According to PBEsol + transition-state theory with r²SCAN vibrations, Pd2Si [P-62m] (0.2 at.% excess Pd) (remark: the same calculation in r2SCAN missed its lab check on diffusion in compounds; the crystal distorts easily, so it may depend on the cell; a lower path may exist) has an Ea of Pd net-transport diffusivity (not tracer) at 300 °C, ⊥ c of 0.50 eV.
According to RPBE + transition-state theory with r²SCAN vibrations, trigonal Pd₂Al₃ [P3̄m1, No. 164] (0.2 atomic percent excess aluminum) (remark: the same calculation in r2SCAN missed its lab check on diffusion in compounds; a lower path may exist) has an Ea of Pd net-transport diffusivity (not tracer) at 300 °C, ⊥ c of 2.64 eV, a lg(D⊥c/(cm²/s)) of Pd, net-transport non-tracer diffusivity, T = 100 °C of -32.7, a lg(D⊥c/(cm²/s)) of Pd, net-transport non-tracer diffusivity, T = 300 °C of -21.5 and a lg(D⊥c/(cm²/s)) of Pd, net-transport non-tracer diffusivity, T = 400 °C of -18.0.